Calculated properties

orthorhombic ordered GeS₀.₅Se₀.₅ [Pmn2₁], neutral Se on the S site, supercell size: 32 atoms, reference: pure elements by rev-vdW-DF2 -> formation energy 0.26 eV
orthorhombic titanium silicide TiSi [Cmmm], neutral Si on the Ti site, 32-atom supercell, Ti-rich conditions by r2SCAN -> formation energy 2.63 eV